DFT results

[r2SCAN+rVV10] amorphous SiO2 with 4.1 OH per nm², band of the Si-O stretch of O bonded to Hf and Si (one mode per cell) at the reacting site before the step O-H* + O-Hf(OH)3* → (O)2Hf(OH)2* + H2O (earlier: HfCl4 binds at O-H and loses Cl as HCl, then H2O replaces the grafted group's Cl with OH, releasing HCl (three times)), 1.5 nm² cell (remark: such values missed their lab check in r2SCAN+rVV10; one small patch, and a learned potential made the glass): harmonic normal-mode frequency = 1106 cm-1, harmonic vibrational frequency upon H-to-D isotopic substitution = 1109 cm-1